Computed values

Crystal & Symmetry & Method & Result \\
\hline
MoRh$_4$Pt$_4$ & P1 & r²SCAN & unscreened Drude plasma energy 4.02 eV; lowest bare plasma energy over all polarisations 3.62 eV; −Re(ε)/Im(ε) at a wavelength of 633 nm 0.70; absorptance averaged over the solar spectrum in the opaque limit 22 %; daylight transmittance of a 10 nm film 10 %; width of the hyperbolic frequency range 0.00 eV \\
Nb$_2$Pd$_6$Pt & C2/m & r²SCAN & unscreened Drude plasma energy 3.21 eV; lowest bare plasma energy over all polarisations 2.81 eV; lowest plasmon excitation energy 9.45 eV; absorptance averaged over the solar spectrum in the opaque limit 38 %; daylight transmittance of a 10 nm film 15 %; width of the hyperbolic frequency range 0.00 eV \\
low-temperature LaIr$_2$Si$_2$ & - & r²SCAN & unscreened Drude plasma energy 4.11 eV; lowest bare plasma energy over all polarisations 3.32 eV; lowest plasmon excitation energy 15.22 eV; absorptance averaged over the solar spectrum in the opaque limit 51 %; daylight transmittance of a 10 nm film 31 %; width of the hyperbolic frequency range 0.00 eV \\
CaAuIn2 & Cmcm & r²SCAN & unscreened Drude plasma energy 4.59 eV; lowest bare plasma energy over all polarisations 4.13 eV; lowest plasmon excitation energy 11.41 eV; −Re(ε)/Im(ε) at a wavelength of 633 nm 0.09; absorptance averaged over the solar spectrum in the opaque limit 39 %; daylight transmittance of a 10 nm film 20 % \\
Zr$_6$MoAu & I4/mmm & r²SCAN & unscreened Drude plasma energy 3.58 eV; lowest bare plasma energy over all polarisations 3.14 eV; lowest plasmon excitation energy 15.57 eV; −Re(ε)/Im(ε) at a wavelength of 633 nm 0.15; absorptance averaged over the solar spectrum in the opaque limit 37 %; daylight transmittance of a 10 nm film 17 % \\
Ca6MgAl & I4/mmm & r²SCAN & unscreened Drude plasma energy 3.65 eV; lowest bare plasma energy over all polarisations 3.30 eV; lowest plasmon excitation energy 4.79 eV; optical transparency window width ΔE above the plasmon 0.00 eV; −Re(ε)/Im(ε) at a wavelength of 633 nm 1.6; absorptance averaged over the solar spectrum in the opaque limit 31 % \\
NbMnIrGa & F-43m & r²SCAN & unscreened Drude plasma energy 2.68 eV; lowest plasmon excitation energy 16.24 eV; absorptance averaged over the solar spectrum in the opaque limit 47 %; daylight transmittance of a 10 nm film 19 %; mean imaginary dielectric constant ε₂ due to interband transitions at wavelengths of 800 to 2500 nm 30 \\
ScPd$_7$Sb$_2$ & I4/mmm & r²SCAN & unscreened Drude plasma energy 4.13 eV; lowest bare plasma energy over all polarisations 4.00 eV; −Re(ε)/Im(ε) at a wavelength of 633 nm 0.08; absorptance averaged over the solar spectrum in the opaque limit 41 %; daylight transmittance of a 10 nm film 18 %; width of the hyperbolic frequency range 0.00 eV \\
BiAlS & C2/m & r2SCAN+rVV10 & unscreened Drude plasma energy 3.90 eV; lowest bare plasma energy over all polarisations 0.17 eV; lowest plasmon excitation energy 2.80 eV; threshold photon energy ħω_ib for interband absorption 0.68 eV; optical transparency window width ΔE above the plasmon 0.24 eV; absorptance averaged over the solar spectrum in the opaque limit 54 % \\
Sc4SbTe2Se & P2/m & r²SCAN & unscreened Drude plasma energy 3.24 eV; lowest bare plasma energy over all polarisations 2.72 eV; lowest plasmon excitation energy 16.55 eV; absorptance averaged over the solar spectrum in the opaque limit 58 %; daylight transmittance of a 10 nm film 50 %; width of the hyperbolic frequency range 0.00 eV \\
HfTa3C4 & Pm-3m & r²SCAN & unscreened Drude plasma energy 7.43 eV; lowest plasmon excitation energy 23.09 eV; −Re(ε)/Im(ε) at a wavelength of 633 nm 0.91; absorptance averaged over the solar spectrum in the opaque limit 36 %; daylight transmittance of a 10 nm film 55 %; mean imaginary dielectric constant ε₂ due to interband transitions at wavelengths of 800 to 2500 nm 12 \\
ScMg$_3$Rh$_4$ & R-3m & r²SCAN & unscreened Drude plasma energy 6.04 eV; lowest bare plasma energy over all polarisations 5.81 eV; lowest plasmon excitation energy 15.11 eV; −Re(ε)/Im(ε) at a wavelength of 633 nm 0.33; absorptance averaged over the solar spectrum in the opaque limit 36 %; daylight transmittance of a 10 nm film 31 % \\
TaNb$_4$Si$_3$ & I4/mcm & r²SCAN & unscreened Drude plasma energy 2.86 eV; lowest bare plasma energy over all polarisations 2.70 eV; lowest plasmon excitation energy 20.24 eV; absorptance averaged over the solar spectrum in the opaque limit 42 %; daylight transmittance of a 10 nm film 20 %; width of the hyperbolic frequency range 0.00 eV \\
Pt7CuGe2 & I4/mmm & r²SCAN & unscreened Drude plasma energy 4.63 eV; lowest bare plasma energy over all polarisations 4.52 eV; lowest plasmon excitation energy 21.95 eV; −Re(ε)/Im(ε) at a wavelength of 633 nm 0.28; absorptance averaged over the solar spectrum in the opaque limit 33 %; daylight transmittance of a 10 nm film 21 % \\
LaY3Co & Pm-3m & r²SCAN & unscreened Drude plasma energy 2.52 eV; lowest plasmon excitation energy 11.36 eV; −Re(ε)/Im(ε) at a wavelength of 633 nm 0.03; absorptance averaged over the solar spectrum in the opaque limit 43 %; daylight transmittance of a 10 nm film 26 %; mean imaginary dielectric constant ε₂ due to interband transitions at wavelengths of 800 to 2500 nm 31 \\
La$_2$Ni$_4$GeP$_3$ & P4mm & r²SCAN & unscreened Drude plasma energy 4.03 eV; lowest bare plasma energy over all polarisations 3.90 eV; lowest plasmon excitation energy 16.11 eV; −Re(ε)/Im(ε) at a wavelength of 633 nm 0.06; absorptance averaged over the solar spectrum in the opaque limit 47 %; daylight transmittance of a 10 nm film 37 % \\
Zr$_5$Ru$_6$In & Immm & r²SCAN & unscreened Drude plasma energy 3.63 eV; lowest bare plasma energy over all polarisations 3.40 eV; lowest plasmon excitation energy 13.10 eV; absorptance averaged over the solar spectrum in the opaque limit 47 %; daylight transmittance of a 10 nm film 21 %; width of the hyperbolic frequency range 0.00 eV \\
SnBi3Sb4 & Amm2 & r2SCAN+rVV10 & unscreened Drude plasma energy 4.92 eV; lowest bare plasma energy over all polarisations 2.34 eV; lowest plasmon excitation energy 5.07 eV; −Re(ε)/Im(ε) at a wavelength of 633 nm 0.54; absorptance averaged over the solar spectrum in the opaque limit 24 %; daylight transmittance of a 10 nm film 10 % \\
Sr$_4$CaMg$_5$ & P4/mmm & r²SCAN & unscreened Drude plasma energy 4.64 eV; lowest bare plasma energy over all polarisations 4.54 eV; lowest plasmon excitation energy 9.31 eV; −Re(ε)/Im(ε) at a wavelength of 633 nm 0.42; absorptance averaged over the solar spectrum in the opaque limit 34 %; daylight transmittance of a 10 nm film 38 % \\
Sr$_2$Ir$_2$Si$_2$B & C2/m & r²SCAN & unscreened Drude plasma energy 3.30 eV; lowest bare plasma energy over all polarisations 1.98 eV; lowest plasmon excitation energy 14.36 eV; absorptance averaged over the solar spectrum in the opaque limit 56 %; daylight transmittance of a 10 nm film 37 %; width of the hyperbolic frequency range 0.00 eV \\
La$_3$RhAg$_2$In$_3$ & P-62m & r²SCAN & unscreened Drude plasma energy 3.18 eV; lowest bare plasma energy over all polarisations 3.08 eV; lowest plasmon excitation energy 11.80 eV; −Re(ε)/Im(ε) at a wavelength of 633 nm 0.07; absorptance averaged over the solar spectrum in the opaque limit 44 %; daylight transmittance of a 10 nm film 26 % \\
Sr$_2$Cu$_3$ZnSb$_4$ & P-4m2 & r²SCAN & unscreened Drude plasma energy 4.62 eV; lowest bare plasma energy over all polarisations 0.70 eV; lowest plasmon excitation energy 13.19 eV; absorptance averaged over the solar spectrum in the opaque limit 49 %; daylight transmittance of a 10 nm film 27 %; width of the hyperbolic frequency range 0.92 eV \\
Ta$_3$WMo$_4$ & P4/mmm & r²SCAN & unscreened Drude plasma energy 7.28 eV; lowest bare plasma energy over all polarisations 6.71 eV; lowest plasmon excitation energy 15.17 eV; −Re(ε)/Im(ε) at a wavelength of 633 nm 0.17; absorptance averaged over the solar spectrum in the opaque limit 35 %; daylight transmittance of a 10 nm film 23 % \\
LaPtIn2 & Cmcm & r²SCAN & unscreened Drude plasma energy 3.43 eV; lowest bare plasma energy over all polarisations 3.14 eV; lowest plasmon excitation energy 12.25 eV; absorptance averaged over the solar spectrum in the opaque limit 44 %; daylight transmittance of a 10 nm film 21 %; width of the hyperbolic frequency range 0.00 eV \\